PdPt2S6 in P3m1, temperature: 300
functional: Boltzmann equation in r2SCAN+rVV10
r2SCAN BTE lattice thermal conductivity at 300 K, averaged over x, y and z: 77.14 W/(m·K)

β-LaSc₃(BO₃)₄
functional: Boltzmann equation in r2SCAN
r2SCAN BTE lattice thermal conductivity at 300 K, averaged over x, y and z: 2.72 W/(m·K)
experiment: LaSc3(BO3)4 (monoclinic, C2/c): thermal conductivity = 3.2 W/(m K) (single crystal, 300 K, undoped)

Sr2LaSbO6 in P21/c
functional: Boltzmann equation in r2SCAN
r2SCAN BTE lattice thermal conductivity at 300 K, averaged over x, y and z: 2.26 W/(m·K)

TiGe₂O₆ in P4₂/mnm, temperature: 300, grain: 20
functional: Boltzmann equation in r2SCAN
r2SCAN BTE lattice thermal conductivity at 300 K, averaged over x, y and z: 17.17 W/(m·K)
300 K lattice thermal conductivity (LTC) in the lowest-κ direction from r2SCAN Boltzmann transport calculations: 15.84 W/(m·K)
lattice thermal conductivity anisotropy ratio κ_max/κ_min at 300 K (BTE, r2SCAN): 1.25
r2SCAN BTE mode-averaged phonon linewidth normalized by frequency at 300 K: 1.7 %
wave-like tunneling fraction of the lattice thermal conductivity at 300 K from the Boltzmann transport equation with r2SCAN: 4 %
r2SCAN lattice thermal conductivity at 300 K for a grain size of 20 nm: 6.8 W/(m·K)